First-principles data

1. W$_{4}$S$_{6}$TeSe (Pm): vdW-DF3-opt2 (remark: doubtful: it includes the strain energy of another functional's geometry) formation energy from the elements -0.78 eV atom⁻¹
2. Cu2VS4 (P-42m), sheet, 1 layer: r2SCAN+D3(BJ) formation energy from the elements -0.54 eV atom⁻¹
3. Ca$_{3}$Mg$_{4}$ (P6$_{3}$/m): rMS-RPBEl (remark: doubtful: it includes the strain energy of another functional's geometry) formation energy from the elements 0.01 eV atom⁻¹
4. Ru4Ta3NbC6 (P1): PET-OMat-S (machine-learned potential) formation energy from the elements -0.10 eV atom⁻¹
5. Ag2Cr2SnS6 (C2/m): PBEsol formation energy from the elements -0.44 eV atom⁻¹
6. Ta$_{5}$VMo$_{4}$ (P4/mmm): SevenNet-0 (machine-learned potential) formation energy from the elements -0.24 eV atom⁻¹
7. Sc$_{4}$In$_{4}$Te$_{3}$Se$_{5}$ (Cm): MS1 (remark: doubtful: it includes the strain energy of another functional's geometry) formation energy from the elements -1.08 eV atom⁻¹
8. Ti$_{6}$HfCN$_{6}$ (R3m): vdW-DF (remark: doubtful: it includes the strain energy of another functional's geometry) formation energy from the elements -1.77 eV atom⁻¹
9. Y$_{3}$Pt$_{2}$Cd$_{4}$ (C2/m): PBEsol formation energy from the elements -0.67 eV atom⁻¹
10. Th$_{2}$S$_{2}$SeH$_{2}$ (R-3m): r2SCAN+D3(BJ) formation energy from the elements -1.71 eV atom⁻¹
11. Ta$_{2}$V$_{3}$Re$_{6}$Si (Amm2): PBEsol formation energy from the elements -0.31 eV atom⁻¹
12. CaYPt$_{2}$ (Amm2): r2SCAN formation energy from the elements -1.16 eV atom⁻¹
13. Ag$_{9}$Cu (P4/mmm): HSE06 (remark: doubtful: it includes the strain energy of another functional's geometry) formation energy from the elements 0.02 eV atom⁻¹
14. Tl$_{3}$InSc$_{4}$O$_{8}$ (Pm): SevenNet-l3i5+D3(BJ) (machine-learned potential) formation energy from the elements -2.35 eV atom⁻¹
15. YGaN$_{2}$ (P3$_{1}$21): SOGGA formation energy from the elements -1.05 eV atom⁻¹
16. HfAg$_{3}$ (P4/nmm): HSE06 (remark: doubtful: it includes the strain energy of another functional's geometry) formation energy from the elements -0.02 eV atom⁻¹
17. scandium(III) telluride (Immm): PET-OMAD-S+D3(BJ) (machine-learned potential) formation energy from the elements -1.19 eV atom⁻¹
18. Rh$_{4}$CoGa$_{5}$ (P4/mmm): PBEsol formation energy from the elements -0.63 eV atom⁻¹
19. SrRhAuGa$_{2}$ (P4/nmm): r2SCAN formation energy from the elements -0.71 eV atom⁻¹
20. Fe5Co3 (Im-3m): HSE06 (remark: doubtful: it includes the strain energy of another functional's geometry) formation energy from the elements -0.30 eV atom⁻¹
21. BaTiBi$_{3}$ (P6$_{3}$/mmc): BEEF-vdW (remark: doubtful: it includes the strain energy of another functional's geometry) formation energy from the elements -0.41 eV atom⁻¹
22. AgZn$_{4}$ (Immm): PET-OMat-S (machine-learned potential) formation energy from the elements -0.02 eV atom⁻¹
23. Sr2Ta2O7 (C2/m): r2SCAN formation energy from the elements -3.25 eV atom⁻¹
24. NiV$_{2}$F$_{12}$ (P-1), ultrathin sheet, 1 layer thick: r2SCAN (remark: doubtful: it includes the strain energy of another functional's geometry) formation energy from the elements -2.81 eV atom⁻¹